Computed values

formula, system, method, remark, mean phonon-defect scattering rate at 2 THz (mass perturbation only) [ns⁻¹], mean phonon-defect scattering rate at 3 THz (mass perturbation only) [ns⁻¹], mean phonon-defect scattering rate at 4 THz (mass perturbation only) [ns⁻¹], mean phonon-defect scattering rate at 6 THz (mass perturbation only) [ns⁻¹], mean phonon-defect scattering rate at 8 THz (mass perturbation only) [ns⁻¹], mean phonon-defect scattering rate at 12 THz (mass perturbation only) [ns⁻¹]
3C-SiC, "chromium atom occupying a silicon lattice site, defect charge +2, concentration 1e20 cm⁻³, carrier-phonon scattering not included", HSE06 (partly with r2SCAN force constants) + T-matrix and Boltzmann transport, "the same calculation in r2SCAN missed its lab check on dopants that give free carriers; from a small supercell, whose images affect the defect strongly", 0.051, 0.30, 1.2, 14, 77, 37